{"formula": "H interstitial near the amorphous Y₂O₃/amorphous SiO₂ interface", "case": "host a-SiO₂, depth from interface 1: 3.9 Å, bonded neighbors: 1 O at q = +1, 1 Si at q = -1", "xc": "HSE06", "remark": "one site in one model; this method missed its lab check", "isotropic H-1 hyperfine coupling constant of the atom with the largest spin density, charge state 0 [MHz]": 1455.2}
{"formula": "interstitial hydrogen near the interface between amorphous HfO₂ and monolayer WS₂", "case": "4.3 Å from interface 1 in a-HfO₂, coordinated by 1 Hf and 1 O in the +1 charge state and by 2 Hf in the -1 charge state", "xc": "HSE06+D3(BJ)", "remark": "one site in one model; this method missed its lab check", "isotropic H-1 hyperfine coupling constant of the atom with the largest spin density, charge state 0 [MHz]": 998.2}
{"formula": "interstitial H near the interface of SiO2 on relaxed Si0.25Ge0.75(001)", "case": "host a-SiO₂, depth from interface 2: 5.7 Å, bonded neighbors: 1 O at q = +1, 1 Si at q = -1", "xc": "HSE06", "remark": "one site in one model; this method missed its lab check", "isotropic H-1 hyperfine coupling constant of the atom with the largest spin density, charge state 0 [MHz]": 1467.8}